Crystal	Symmetry	System	Functional	Remark	Surface energy [J/m²]	observed
orthorhombic aluminium tantalate (AlTaO4)	Pbcn, orthorhombic	(010) surface, 11.3 Å film	DFT (PBE)	doubtful: it includes the strain energy of another functional's geometry	1.14	-
(010)-oriented orthorhombic Ta2AsP surface	Imm2, orthorhombic	6.8 Å film	DFT (PBEsol)	doubtful: it includes the strain energy of another functional's geometry	2.71	-
Ti4CN3	C2/m	(010) surface, 6.0 Å film	SevenNet-0 (machine-learned potential)	-	2.70	-
(110)-oriented body-centered cubic metallic lithium surface	-	12.1 Å film	BLYP	-	0.34	-
(0001)-oriented t-tellurium surface	-	9.9 Å film	MS2	doubtful: it includes the strain energy of another functional's geometry	0.41	-
InAlNSb	P3m1	(11-20) surface, 3.9 Å film	DFT (PBEsol)	-	0.24	-
(11-20)-oriented trigonal GeSi2C2Sn surface	P3m1, trigonal	5.3 Å film	PBE+D3	-	1.10	-
(10-10)-oriented wurtzite gallium(III) arsenide surface	-	13.8 Å film	bond-order (force field)	-	0.94	GaAs (zinc-blende, F-43m): surface energy 0.86 J/m² ((110) face)
(100)-oriented monoclinic Cu4Ni surface	C2/m, monoclinic	10.7 Å film	DFT-LDA	-	2.22	-
(010)-oriented monoclinic Ta3CN2 surface	Cm, monoclinic	5.9 Å film	DFT (PBEsol)	-	3.25	-
(010)-oriented orthorhombic MoWSi4 surface	Cmmm, orthorhombic	7.8 Å film	DFT (PBE)	doubtful: it includes the strain energy of another functional's geometry	2.39	-
Co	Fm-3m	(111) surface, 15.9 Å film	PET-OMat-S (machine-learned potential)	-	2.06	Co (Fm-3m): mean surface energy 1.95 J/m² (solid-vapour, near melting point)